With r2SCAN+SOC, we obtain for GaFe2Ti (space group Fm-3m, no. 225) (remark: doubtful) a total magnetic moment per atom of 0.9 μB per atom.
Calculations on CoBa3N2O (space group P4/mmm, no. 123) with PBEsol+SOC yield a total magnetic moment per atom of 0.2 μB per atom.
Calculations on AlMnAgTe3 (space group Cm, no. 8) with hybrid DFT (HSE06) (remark: not the ground state) yield a total magnetic moment per atom of 0.8 μB per atom.
With DFT (PBEsol), we obtain for In2Ni4Co2BC (space group I4/mmm, no. 139) a total magnetic moment per atom of 0.1 μB per atom.